When the F-vacancy pair (F(i)–Va(Si)) in Si (charge 0, spin 1/2, about Cs symmetry, nucleus: Si with 3 Si at 2.32 to 2.33 Å, with the most spin) is calculated with DFT-HSE06 (remark: the isotropic part lacks core polarization), the ²⁹Si A-tensor principal component of least magnitude is -219 MHz, the intermediate-magnitude principal value of the ²⁹Si hyperfine tensor is -220 MHz and the ²⁹Si principal hyperfine coupling constant of largest magnitude is -406 MHz.